| compound | symmetry | system | functional | remark | E_vac − E_F [eV] |
|---|---|---|---|---|---|
| (110) WFe5Al4 surface | P4/mmm | 8.1 Å slab | r²SCAN | - | 4.51 |
| BaSr2In3 | - | (101)-oriented film, around 8 Å thick, {310} surface in the parent cubic setting, substitutional Tl on the outermost In sites | PBEsol | doubtful | 2.96 |
| (11-20) Co4PdNi surface | P-6m2 | 6.3 Å slab | WC | - | 4.27 |
| ErCoSi2 | Cmcm | (001) surface, 3.9 Å film | PBEsol+SOC | - | 4.04 |